Formula; Symmetry; Case; Functional; Remark; Result
Rb2NiBr4Cl2; I4/mmm; -; SG4; -; density of states within about 0.2 eV of the Fermi level 0.177 states/eV per atom
cubic AlNiCoNb; F-43m; -; HSE06; -; "density of states within about 0.2 eV of the Fermi level 0.397 states/eV per atom; spin polarisation near the Fermi level -5.05 %; largest spin moment on one atom 1.801 μB"
Mg2PdAu3Zn10; Cm; -; PET-MAD-S 1.6 (machine-learned potential); -; bulk modulus 82 GPa
AgSnMnTe3; P21/m; (010) surface, 8.1 Å film; HISS; -; work function 5.33 eV
Ta3Ge2; P4/mbm; (100) surface, 3.4 Å film; HSE06; doubtful: it includes the strain energy of another functional's geometry; surface energy 2.53 J/m²
Cs2Cu2CrTe4; C2/m; -; PBEsol; -; volume 28.8 Å³ per atom
triclinic Sn3Te2S2; P-1; point defect Bi_Te, on 1 of 10 sublattice sites; PBEsol; -; substitution energy 0.64 eV
orthorhombic Ir2MoTi3(100) surface; Cmmm; 6.5 Å thick film; r2SCAN; -; surface energy 2.61 J/m²
Ti3AgS6; P-31c; Se substituting for S, 1 in 24; r²SCAN+SOC; -; density of states within about 0.4 eV of the Fermi level 0.461 states/eV per atom
Ni3Sn2Sb; Cmcm; (100) surface, 11.8 Å film; HISS; -; density of states within about 0.2 eV of the Fermi level 0.426 states/eV per atom
orthorhombic Ag5CuNi8; Amm2; -; MACE-MPA-0 (machine-learned potential); -; volume 13.5 Å³ per atom
rhombohedral Y8SiAs4S3; R-3m; point defect S_As⁰ (site 1 of 2), 32-atom supercell; r2SCAN; -; density of states within about 0.4 eV of the Fermi level 0.254 states/eV per atom
CaCu2Al2; P4/nmm; (100) surface, 8.3 Å film; HSE06; doubtful; density of states within about 0.2 eV of the Fermi level 0.337 states/eV per atom
tetragonal ZrCaP(100) surface; P4/nmm; 18.5 Å thick film; PBEsol; -; density of states within about 0.2 eV of the Fermi level 0.576 states/eV per atom
orthorhombic ordered Hf0.5Ti3.5CN; Pmm2; point defect V_Ti⁰ (site 2 of 5), 36-atom supercell; r2SCAN; -; "mean outward shift of the defect site's first shell of neighbours 0.050 Å; largest shift of a host atom 0.149 Å"
orthorhombic Zn2PdCaGe(100) surface; Imm2; 4.1 Å thick film; TASK; -; work function 3.62 eV